HSE06 on r2SCAN geometries gives an O atom (bonded to 1 In and 2 Ga at 1.87 to 2.26 Å) in amorphous In-Ga-Zn oxide (In:Ga:Zn = 2:3:1) (defect-free, quenched sample 3) (remark: such values missed their lab check; a learned potential made the glass; the sign means little, as η is near 1) a quadrupole coupling C_Q of ¹⁷O of -3.24 MHz.
r²SCAN gives an O atom (bonded to 2 In and 2 Zn; 3.37 Å from the defect) at an O vacancy (charge +2; the missing O was bonded to 1 In and 2 Zn; nearest metals Zn at 2.0 Å, In at 2.1 Å, Zn at 2.4 Å, Zn at 3.4 Å and Zn at 3.4 Å) in amorphous indium zinc oxide with an atomic In:Zn ratio of 1:1 (remark: such values missed their lab check; a learned potential made the glass; includes a lasting rearrangement of the glass) a quadrupole coupling C_Q of ¹⁷O of -2.27 MHz and a field-gradient asymmetry η of 0.49.
LAK on r2SCAN geometries gives an O atom (bonded to 4 Zn; 2.78 Å from the defect) at an O vacancy holding two H (charge 0; as two H on metals; the missing O was bonded to 4 Zn; nearest metals Zn at 1.6 Å, Zn at 2.1 Å, Zn at 2.1 Å, Zn at 2.7 Å and Zn at 3.5 Å) in amorphous gallium zinc oxide with an atomic Ga:Zn ratio of 1:5 (remark: such values missed their lab check; a learned potential made the glass; includes a lasting rearrangement of the glass) a quadrupole coupling C_Q of ¹⁷O of -1.13 MHz.
LAK on r2SCAN geometries gives an O atom (bonded to 2 In and 2 Ga; 3.31 Å from the defect) at an O vacancy (charge 0; the missing O was bonded to 1 In and 2 Ga; nearest metals Ga at 1.5 Å, In at 1.8 Å, Ga at 2.3 Å, Ga at 3.2 Å and Ga at 3.4 Å) in amorphous indium gallium oxide with an atomic In:Ga ratio of 1:5 (remark: such values missed their lab check; a learned potential made the glass) a quadrupole coupling C_Q of ¹⁷O of 2.02 MHz.
LAK on r2SCAN geometries predicts that an O atom (bonded to 2 In and 2 Zn; 3.63 Å from the defect) at an O vacancy (charge +2; the missing O was bonded to 4 Zn; nearest metals Zn at 2.0 Å, Zn at 2.4 Å, Zn at 2.8 Å, Zn at 2.8 Å and Zn at 3.1 Å) in amorphous indium zinc oxide with an atomic In:Zn ratio of 1:2 (remark: such values missed their lab check; a learned potential made the glass; includes a lasting rearrangement of the glass) has a quadrupole coupling C_Q of ¹⁷O of 1.16 MHz.
HSE06 on r2SCAN geometries gives an O atom (bonded to 1 In and 2 Ga; to 1 In, 1 Ga and 1 Zn without the defect; 3.06 Å from the defect) at interstitial H (charge -1; as a hydroxyl; nearest metals Zn at 2.4 Å, Zn at 2.4 Å, Zn at 2.5 Å, Zn at 2.8 Å and In at 2.9 Å) in amorphous In-Ga-Zn oxide (In:Ga:Zn = 1:1:2) (remark: such values missed their lab check; a learned potential made the glass; it may ionize in a larger cell; metals trap two of the electrons, and in HSE06 such forms are almost never as stable as charge +1; includes a lasting rearrangement of the glass) a quadrupole coupling C_Q of ¹⁷O of 4.85 MHz.
HSE06 on r2SCAN geometries predicts that an O atom (bonded to 1 In and 2 Ga; 2.80 Å from the defect) at an O vacancy holding two H (charge 0; as two H on metals; the missing O was bonded to 1 In, 1 Ga and 1 Zn; nearest metals Ga at 1.7 Å, Zn at 2.0 Å, In at 2.6 Å, Zn at 3.0 Å and In at 3.6 Å) in low-density amorphous InGaZnO4 (5.24 g/cm³) (remark: such values missed their lab check; a learned potential made the glass; includes a lasting rearrangement of the glass) has a quadrupole coupling C_Q of ¹⁷O of 5.69 MHz.
r²SCAN gives an O atom (neighbours Zn at 1.93 Å (which has 5 O), Zn at 1.95 Å (4 O), Ga at 2.05 Å (5 O), In at 2.47 Å (4 O); 3.47 Å from the defect) at an O vacancy (charge 0; the missing O was bonded to 1 In, 1 Ga and 1 Zn; nearest metals Ga at 1.5 Å, In at 1.8 Å, Zn at 2.5 Å, Ga at 3.3 Å and Ga at 3.5 Å) in amorphous In-Ga-Zn-O (In:Ga:Zn = 1:4:1) (remark: such values missed their lab check; a learned potential made the glass) a quadrupole coupling C_Q of ¹⁷O of -2.48 MHz and a field-gradient asymmetry η of 0.83.
LAK on r2SCAN geometries gives an O atom (bonded to 2 Ga and 1 Zn; 2.87 Å from the defect) at an O vacancy with one H 2.6 Å away (charge -1; as H on metal; the missing O was bonded to 1 Ga and 3 Zn; the metals nearest to the vacant site are Ga at 1.5 Å, Zn at 1.7 Å, Zn at 1.8 Å, Zn at 3.0 Å and Ga at 3.3 Å) in amorphous In-Ga-Zn-O (In:Ga:Zn = 1:3:2) (remark: such values missed their lab check; a learned potential made the glass; metals trap two of the electrons, and in HSE06 such forms are almost never as stable as charge +1) a quadrupole coupling C_Q of ¹⁷O of -3.83 MHz.
LAK on r2SCAN geometries gives an O atom (bonded to 2 Ga and 1 Zn; 3.06 Å from the defect) (the lower in coupling of 2 such) at interstitial H (charge +1; as a hydroxyl; nearest metals Zn at 2.4 Å, Zn at 2.5 Å, Ga at 2.6 Å, Zn at 2.7 Å and Ga at 3.4 Å) in amorphous Ga-Zn oxide (Ga:Zn = 1:2) (remark: such values missed their lab check; a learned potential made the glass; includes a lasting rearrangement of the glass) a quadrupole coupling C_Q of ¹⁷O of 3.85 MHz.
LAK on r2SCAN geometries gives an O atom (bonded to 3 In; 2.82 Å from the defect) at an O vacancy (charge 0; the missing O was bonded to 4 In; nearest metals In at 1.9 Å, In at 2.0 Å, In at 2.4 Å, In at 2.5 Å and In at 3.6 Å) in In2O3 in the amorphous phase (remark: such values missed their lab check; a learned potential made the glass; it may ionize in a larger cell) a quadrupole coupling C_Q of ¹⁷O of 4.34 MHz.
LAK on r2SCAN geometries gives an O atom (bonded to 2 In and 2 Zn; 2.58 Å from the defect) at an O vacancy with one H 2.6 Å away (charge -1; as H on metal; the missing O was bonded to 1 In, 1 Ga and 2 Zn; the metals nearest to the vacant site are Ga at 1.6 Å, In at 1.7 Å, Zn at 2.2 Å, Zn at 2.3 Å and Zn at 3.6 Å) in amorphous In-Ga-Zn-O (In:Ga:Zn = 2:1:1) (remark: such values missed their lab check; a learned potential made the glass; metals trap two of the electrons, and in HSE06 such forms are almost never as stable as charge +1) a quadrupole coupling C_Q of ¹⁷O of -2.22 MHz.
HSE06 on r2SCAN geometries predicts that an O atom (bonded to 2 Ga and 1 Zn at 1.84 to 1.95 Å) in amorphous gallium zinc oxide with an atomic Ga:Zn ratio of 1:1 (melt-quench model no. 5, without defects) (remark: such values missed their lab check; a learned potential made the glass) has a quadrupole coupling C_Q of ¹⁷O of 6.67 MHz.
r²SCAN predicts that an O atom (bonded to 1 Ga and 2 Zn; 3.26 Å from the defect) at interstitial H (charge +1; as a hydroxyl; nearest metals Ga at 2.2 Å, Ga at 2.4 Å, Ga at 2.6 Å, Ga at 3.1 Å and Zn at 3.3 Å) in amorphous gallium zinc oxide with an atomic Ga:Zn ratio of 2:1 (remark: such values missed their lab check; a learned potential made the glass) has a quadrupole coupling C_Q of ¹⁷O of 5.42 MHz and a field-gradient asymmetry η of 0.39.
HSE06 on r2SCAN geometries predicts that an O atom (bonded to 3 Ga; 2.06 Å from the defect) at an O vacancy (charge +2; the missing O was bonded to 3 Ga; nearest metals Ga at 1.6 Å, Ga at 2.5 Å, Ga at 2.7 Å, Ga at 3.2 Å and Ga at 3.3 Å) in Ga2O3 in the amorphous phase (remark: such values missed their lab check; a learned potential made the glass) has a quadrupole coupling C_Q of ¹⁷O of 6.10 MHz.
HSE06 on r2SCAN geometries predicts that an O atom (bonded to 1 In, 1 Ga and 1 Zn; 3.92 Å from the defect) at an O vacancy (charge 0; the missing O was bonded to 1 In and 2 Ga; nearest metals Ga at 1.6 Å, Ga at 1.6 Å, In at 2.9 Å, Ga at 3.1 Å and Zn at 3.1 Å) in amorphous In-Ga-Zn-O (In:Ga:Zn = 1:2:1) (remark: such values missed their lab check; a learned potential made the glass) has a quadrupole coupling C_Q of ¹⁷O of -5.12 MHz.